We ran r²SCAN on Ni2Pd2GeSi3 (Pm) (remark: doubtful: it includes the strain energy of another functional's geometry) and found that its ΔE_mix vs. Pm Ni4GeSi3 and Pm Pd4GeSi3 is 47.00 meV per atom.